{"compound": "Pt2HfMg", "space_group": "Fm-3m", "method": "LDA", "mean density of states in a window of roughly ±0.2 eV centred on EF [states/eV per atom]": 0.464, "average Fermi velocity [10⁵ m/s]": 7.898}
{"compound": "Zr2N", "space_group": "P-3m1", "method": "PBEsol", "remark": "without LO-TO splitting", "highest-frequency Γ mode without LO–TO splitting [cm-1]": 509}
{"compound": "GaAl2Ag3Se6", "space_group": "C2", "method": "PBEsol", "volume [A^3/atom]": 24.1}
{"compound": "HfK2H6", "space_group": "P-62m", "system": "+1% biaxial strain in the (0001) plane", "method": "TM", "volume [A^3/atom]": 12.3}